Computed values

[PBEsol] TaV2NbSi4 (Pmmm): maximum first-shell bond length around silicon = 2.906 Å
[r2SCAN] WMo2Si6 (C222), +1% (010) biaxial strain: maximum first-shell bond length around silicon = 2.695 Å, lattice strain perpendicular to the (010) planes = -0.446 %
[PBEsol] Ge3Si3N8 (C2), -3% (001) biaxial strain: maximum first-shell bond length around silicon = 1.742 Å, lattice strain perpendicular to the (001) planes = 1.785 %
[r2SCAN] Mo2SiGe3 (Pm), +1% biaxial strain in the (001) plane: maximum first-shell bond length around silicon = 3.045 Å, lattice strain perpendicular to the (001) planes = -0.475 %
[r2SCAN] Ge5Si (Imm2), +0.75% (001) biaxial strain: maximum first-shell bond length around silicon = 2.422 Å, lattice strain perpendicular to the (001) planes = -0.523 %
[PBEsol] Ti3IrSi4 (Pm), -2% uniaxial strain along [001]: maximum first-shell bond length around silicon = 2.706 Å, mean transverse strain ε_trans = 0.652 %
[PBEsol] HfTi3Si2Ge2 (Pm), at 4.5 GPa: maximum first-shell bond length around silicon = 2.888 Å, relative volume change = -2.850 %
[PBEsol] Pt6CoNiSi8 (Cm), +1% (001) biaxial strain: maximum first-shell bond length around silicon = 2.926 Å, lattice strain perpendicular to the (001) planes = -0.902 %
[PBEsol] Si (C2/m), under uniaxial strain of +2.4% in the [100] direction: maximum first-shell bond length around silicon = 2.429 Å, mean transverse strain ε_trans = -0.517 %
[LDA] PtNiSi2 (Pmc21), +1% (010) biaxial strain: maximum first-shell bond length around silicon = 2.765 Å, lattice strain perpendicular to the (010) planes = -0.962 %
[LDA] sinoite (Si2N2O), under uniaxial strain of -1% in the [100] direction: maximum first-shell bond length around silicon = 1.724 Å, mean transverse strain ε_trans = 0.213 %
[PBEsol] Ge3Si2C (Imm2), at 5 GPa: maximum first-shell bond length around silicon = 2.299 Å, relative volume change = -4.449 %
[PBEsol] Ti2SiGe (Pmmm), -1.5% biaxial strain in the (001) plane: maximum first-shell bond length around silicon = 2.894 Å, lattice strain perpendicular to the (001) planes = 1.968 %
[PBE] GeSi3 (P2/m), under uniaxial strain of -1% in the [100] direction: maximum first-shell bond length around silicon = 2.423 Å, mean transverse strain ε_trans = 0.140 %
[PBEsol] TiPtPd2Si4 (Pm), under uniaxial strain of -3% in the [010] direction: maximum first-shell bond length around silicon = 2.688 Å, mean transverse strain ε_trans = 1.208 %
[LDA] ZrTiSiGe (Pm), at 6 GPa: maximum first-shell bond length around silicon = 2.868 Å, relative volume change = -3.606 %